DFT results

PBEsol predicts that a Mn atom occupying a Sc lattice site (MnSc) in Ra₂ScCuO₄ (space group P4/mmm, no. 123) (on 1 of 4 sublattice sites) has a substitution energy of 4.76 eV. LDA predicts that Mo₃CP (space group Cmcm, no. 63) (remark: doubtful: it includes the strain energy of another functional's geometry) has a formation energy of -0.28 eV atom⁻¹. r2SCAN predicts that a P atom occupying a Se lattice site (PSe) (next to 1 Sb and 2 Y) in K₂YSbSe₄ (space group P2/m, no. 10) (on 1 of 16 sublattice sites) (remark: doubtful: the cells may differ in a second way, such as a distortion that only some of them made, so their differences needn't come from the stated change) has a substitution energy of 2.46 eV. PET-OMat-S (machine-learned potential) predicts that a Sb atom occupying an Ir lattice site (SbIr) in pyrochlore yttrium iridate (on 1 of 8 sublattice sites) has a substitution energy of -2.20 eV. PBEsol predicts that the (010) surface plane of rubidium superoxide (RbO₂) (space group C2/c, no. 15) (4.5 Å thick layer) has an E_surf of 0.24 J/m². EAM (force field) gives ordered MgZr₀.₅Ti₀.₅ (space group P4mm, no. 99) (remark: doubtful: it relaxed to a cell whose proportions differ from the given one's by over 8%) a lowest optical phonon frequency at Γ (imaginary shown as negative) of 118.4 cm^-1. r2SCAN predicts that a neutral vacancy on the F sublattice (VF) (6-fold site) in CsCuF₃ (space group I4/mcm, no. 140) (30-atom supercell, elemental reference states) has a formation energy of 3.31 eV. PBEsol predicts that Sr₃CaCu₂Sb₂ (space group P4̄m2, no. 115) has a transverse sound velocity v_t of the polycrystalline aggregate of 2.182 km/s and an elastic-constant Debye temperature T_D of 237.4 K. LDA predicts that the (100) surface plane of YAu₂Al₂ (space group I4/mmm, no. 139) (10.2 Å thick layer) has a calculated bandgap energy of 0.00 eV. PBEsol+D3 predicts that a neutral Cl vacancy in tetragonal BiOCl (space group P4/nmm) (24-atom cell) (remark: doubtful: the moment doesn't fit the electron count, so bands are partly filled on this k-mesh) has a total spin moment m_s of the cell of 0.830 Bohr magnetons and a largest on-site spin moment of 0.038 Bohr magnetons. r2SCAN predicts that a neutral Hf-on-Zr antisite defect (HfZr) (site 1 of 2) in Hf₃Zr₂C₃N₂ (space group P1, no. 1) (30-atom supercell, elemental reference states) has a formation energy of -0.07 eV. PET-OMat-S (machine-learned potential) gives Ti substituting for Bi in CsLi2BiBr6 (space group R-3) (1 in 4) a substitution energy of -1.68 eV.